Crystal  Space group  Case  Theory  Remark  E_surf [J/m2]
ZnBeTe2 (110)  Pna2_1, No. 33  -  DFT (r2SCAN)  -  0.3
Sr5As4  Cmce  (001) surface  r2SCAN+rVV10  -  0.7
Ga4GeSe4 (110)  I-4, No. 82  -  r2SCAN+rVV10  -  0.6
bcc mercury (211)  -  -  DFT (r2SCAN)  -  0.2
rhombohedral sodium niobate (01-15)  R3c, No. 161  -  DFT (r2SCAN)  -  1.0
ZnAlNOF6 (101)  Pnma, No. 62  -  r2SCAN+rVV10  -  0.6
Sr2Pt7AlAs3 (101)  I-4m2, No. 119  -  DFT (r2SCAN)  -  1.1
PbAs2Te4 (110)  C2/c, No. 15  -  r2SCAN+rVV10  -  0.3
ordered Zr0.25Ti0.75 (100)  Pmmn, No. 59  -  DFT (r2SCAN)  -  1.9
DyCuSi (11-24)  P6_3/mmc, No. 194  -  DFT (r2SCAN)  -  1.5
CdSnI6  R3  (0001) surface  r2SCAN+rVV10  -  0.1
MnCoGe (101)  Ima2, No. 46  -  DFT (r2SCAN)  -  1.4
LaGa2AlN4 (11-20)  P3_121, No. 152  -  DFT (r2SCAN)  may be polar  1.9
Sn5P12S5 (001)  P2_1, No. 4  -  r2SCAN+rVV10  -  0.2
Au3Hg (0001)  P-3m1, No. 164  -  DFT (r2SCAN)  -  0.5
AgIn5 (100)  P4/mmm, No. 123  -  DFT (r2SCAN)  perhaps lowered by a distortion  0.4